DFT results

Zn₃Ir₂Ca₃(001) surface (Cmcm, orthorhombic), t_film = 7.4 Å by DFT (PBEsol) => E_vac − E_F 3.95 eV
ordered Zr₀.₅Ti₀.₅As(11-20) surface (P-3m1, trigonal), t_film = 7.4 Å by HSE06 hybrid DFT => E_vac − E_F 4.13 eV
Hf₂N(001) surface (Pnnm, orthorhombic), t_film = 8.0 Å by r2SCAN meta-GGA => E_vac − E_F 3.29 eV
Ag6Cu (R-3m), (11-20) surface, 4.3 Å film by HSE06 hybrid DFT => E_vac − E_F 4.25 eV
Sn₂InPdBa, (100) slab, about 10 Å thick, orientation given in the ordered crystal's axes, with gallium in place of the outermost indium by DFT (PBEsol) => E_vac − E_F 3.65 eV
CuNiLaCa(010) surface (Amm2, orthorhombic), t_film = 5.9 Å by HSEsol => E_vac − E_F 3.34 eV
CoY₃Te(110) surface (P2₁/m, monoclinic), t_film = 6.9 Å by r2SCAN meta-GGA => E_vac − E_F 3.13 eV
ordered In₀.₂Al₀.₈P₀.₂Sb₀.₈(100) surface (I-4, tetragonal), t_film = 4.8 Å by r2SCAN meta-GGA (remark: doubtful) => E_vac − E_F 4.97 eV